GeNiPd(001) slab (space group P4/nmm, No. 129), 18.9 Å thick layer by GGA-PBE -> mean distance to the nearest neighbour 2.440 Å, distance between the film's outermost nuclei 16.75 Å, shortest distance between two atoms 2.384 Å
O3SnZn (space group C2/m, No. 12) by rigid-ion Morse (force field) -> bulk modulus 150 GPa
HfO4V (space group Cmmm, No. 65) by PET-OMat-S (machine-learned potential) -> volume 11.5 Å³ per atom
ordered W0.5Mo0.5 (space group Imma, No. 74) by GGA-PBEsol -> lattice constant a 3.140 Å, lattice constant b 4.445 Å, lattice constant c 8.892 Å, density 14.98 g/cm³, mean distance to the nearest neighbour 2.720 Å, shortest distance between two atoms 2.720 Å
Lu3Sc5Te (space group P-62m, No. 189) by SevenNet-0 (machine-learned potential) -> volume 25.8 Å³ per atom
HfO8Ti2Zr (space group I-4, No. 82) by GGA-PBE -> formation energy -3.22 eV per atom
Al6O (space group R-3m, No. 166) by r²SCAN -> density 1.966 g/cm³, mean distance to the nearest neighbour 2.120 Å, lattice constant a 7.371 Å, lattice constant c 19.16 Å, mean distance from Al to its nearest neighbour 2.173 Å
zircon-type HfO4Si(110) slab, 9.3 Å thick layer by GGA-PBE -> theoretical band gap 4.51 eV [measured: bulk HfO4Si (amorphous): band gap = 6.0 eV]
SnSi3O8 (space group Cmmm), Ag substituting for Si (site 2 of 2), 1 in 6 by PBEsol+D3(BJ) (remark: doubtful) -> net spin moment of the cell 0.500 μB, largest spin moment on one atom 0.159 μB
AlB2(11-20) slab (space group P6/mmm, No. 191), 9.0 Å thick layer by GGA-PBE -> work function 4.81 eV
hexagonal close-packed Ru(10-10) slab, 11.8 Å thick layer by GGA-PBE -> work function 4.80 eV [measured: work function = 4.6 eV (single crystal, (10-10) face, recommended from several methods)]
ordered Mg0.25Zn0.75Cl2 (space group P1, No. 1) by HSE06@PBE -> theoretical widest gap near the Fermi level 5.806 eV, theoretical gap between filled and empty levels 5.806 eV
CuPt-ordered Ga2PAs (space group R3m), (11-20) surface, 6.0 Å film by HSE06@PBE -> ionization potential 5.57 eV
Bi2GeSe2Te2(10-11) slab (space group R-3m, No. 166), 3.6 Å thick layer by GGA-PBEsol -> theoretical band gap 0.30 eV
SnSSe (space group P63mc), sheet, 2 layers by r2SCAN+rVV10 (remark: doubtful) -> electron affinity 5.58 eV
O2Ti, slab model of the (100) surface, ca. 12 Å thick by GGA-PBE -> ionization potential 6.03 eV
As2In6P3Sb (space group P3m1, No. 156) by PET-OMAD-S+D3(BJ) (machine-learned potential) -> shear modulus (Hill average) 25.39 GPa, Young's modulus (Hill average) 66.90 GPa, elastic constant C11 99.43 GPa, elastic constant C12 44.34 GPa, elastic constant C13 37.74 GPa, elastic constant C33 112.0 GPa
I2O6S (space group C2/c, No. 15), freestanding sheet, layer count 2 by PBE+D3(BJ) -> mean electron effective mass 0.43 electron masses
C3NZr4 (space group R-3m, No. 166), N_C⁰ (site 1 of 2), 32-atom simulation cell by GGA-PBE -> mean outward shift of the defect site's first shell of neighbours 0.008 Å, largest shift of a host atom 0.032 Å
ordered Ga0.5Al0.5Sb (space group Pmc2_1, No. 26) by GGA-PBEsol -> mean electron effective mass 0.13 electron masses
rocksalt SrTe(110) slab, 18.7 Å thick layer by PET-OMat-S (machine-learned potential) -> surface energy 0.56 J/m²
As2CoKMn (space group I-4m2, No. 119) by GGA-PBEsol -> density of states within about 0.4 eV of the Fermi level 0.536 states/eV per atom, spin polarisation near the Fermi level -33.03 %, largest spin moment on one atom 2.050 μB
AgBaBi(11-20) slab (space group P6_3/mmc, No. 194), 7.4 Å thick layer by r²SCAN -> mean distance to the nearest neighbour 3.025 Å, distance between the film's outermost nuclei 5.353 Å, shortest distance between two atoms 2.769 Å
ordered Hf0.5Ti0.5Ge (space group Amm2, No. 38) by AM05 -> theoretical band gap 0.00 eV
rocksalt SnTe (space group Fm-3m, No. 225) by HSEsol -> theoretical band gap 0.24 eV [measured: band gap = 0.18 eV (NaCl type, 300 K)]
HfZrC2 (space group R-3m), (10-10) surface, 5.7 Å film by r²SCAN -> density of states within about 0.2 eV of the Fermi level 0.543 states/eV per atom
rocksalt CHf (space group Fm-3m, No. 225), W_Hf, substitution level 1/16 by WC -> density of states within about 0.4 eV of the Fermi level 0.192 states/eV per atom
Cd8Se4Te3S (space group R3m) by PET-OMAD-S (machine-learned potential) -> shear modulus (Hill average) 13.52 GPa, Young's modulus (Hill average) 37.00 GPa, elastic constant C11 69.78 GPa, elastic constant C12 37.99 GPa, elastic constant C13 33.41 GPa, elastic constant C33 72.98 GPa
Ga2Al3As5 (space group R3m) by GGA-PBE -> formation energy -0.43 eV per atom
Ge2S5Sc2 (space group P-3m1, No. 164), freestanding sheet, 1-layer by LDA -> ionization potential 6.29 eV
C2TaV (space group R-3m, No. 166), W_Ta, substitution level 1/7 by MACE-MPA-0 (machine-learned potential) -> substitution energy 1.48 eV
CoRu (space group P4/mmm, No. 123) by WC -> net magnetic moment 0.36 μB per atom